First-principles data

The band of the Si-Si stretch of SiH bonded to Ge and two Si (mixed with the motion of the slab's own bonds; one mode per cell) at the reacting site after the step SiH2* → SiH* + H* (bridging neighbouring atoms of two dimers in one row (Si and Ge)) on otherwise clean Si(001)-(2×1) surface (cell area 2.4 nm²) was studied in rev-vdW-DF2 (remark: the product may have lower forms), where its harm. freq. equals 466 cm-1.
Within r²SCAN+rVV10, the band of the Si-O stretch of OH bonded to Si (mixed with the motion of the slab's own bonds; bend of OH bonded to Si; one mode per cell) at the reacting site before the step O-HfCl3* + N2H4 → O-HfCl2(NHNH2)* + HCl (earlier: HfCl4 binds at O-H and loses Cl as HCl) on Q³ α-cristobalite SiO2(101) surface (4.9 SiOH nm⁻²) (cell area 1.6 nm²) (remark: such values missed their lab check in r2SCAN+rVV10) is found to have a harm. freq. of 967 cm-1 and a harmonic frequency with H replaced by D of 944 cm-1.